AgAu (space group Pmma), 3 + 3 superlattice | PBEsol | calculated E$_{g}$: 0.00 eV
HfNi2Si2 (space group I4/mmm) | RPA@r2SCAN | ΔH$_{f}$: -0.65 eV/atom
calcium zirconium lead oxide Ca$_{2}$ZrPbO$_{6}$ (space group #12) | HSE06 | theoretical density: 5.871 g cm⁻³ | mean nearest-neighbour (NN) spacing: 2.137 Å | unit-cell parameter a: 9.909 Å | unit-cell parameter b: 5.803 Å | cell length c: 5.700 Å | conventional unit cell angle β: 125.0 degrees
Ba3 S1 Te2 (space group #164) | PET-OMAD-S (machine-learned potential) | volume: 38.2 Å³ per atom